Computed values

gaseous SeMe(tBu), name: (tert-butyl)(methyl)selenium | B2GP-PLYP-D3(BJ)//ωB97X-D3(BJ) | VIE: 8.00 eV
half-cell reaction [Cr(NH₃)(H₂O)₅]³⁺(aq) + e⁻ ⇌ [Cr(NH₃)(H₂O)₅]²⁺(aq) | PBE0-D3(BJ)/SMD//B3LYP-D4 with 12 explicit outer waters (remark: the method's mean absolute error on like measurements is 0.19 V) | standard-state reduction potential referenced to SHE: -0.46 V